Simulation summary

## clean Ru(0001) surface, surface Ru atom (bonded to 9 Ru, and to Si of the adsorbate; level with the adsorbate-free surface's top heavy atom) beside reacted SiMeCl3 (split into CH3Cl2Si (on Ru) and Cl (on Ru)), coverage 0.99 per nm²
RPBE ΔSCF on r²SCAN+rVV10 geometries results
remark: its lab check passed, but had no case like this; other products may be lower
core-level Ru 3d5/2 binding energy (from the Fermi level, calibrated to one measured line): 279.59 eV
core-level Ru 3d5/2 binding-energy shift (relative to the substrate's own line): -0.40 eV